Computed values

harmonic transition-state theory on r2SCAN+rVV10//rev-vdW-DF2 gives the reaction N2H4* → 2 NH2* on Mo(110) precovered with 7.1 F per nm² (1.12 nm² cell) (remark: the same calculation in rev-vdW-DF2 missed its lab check on clean surfaces' barriers; the layer rearranges into a higher form than its reference, and a lower one may exist) a base-10 logarithm of the forward reaction rate constant in s⁻¹ at 200 °C of 8.3, a base-10 logarithm of the forward reaction rate constant in s⁻¹ at 300 °C of 9.3, a base-10 logarithm of the forward reaction rate constant in s⁻¹ at 400 °C of 10.0 and a log10 kb (s⁻¹ per site, unit coverages) at 300 °C of -11.2.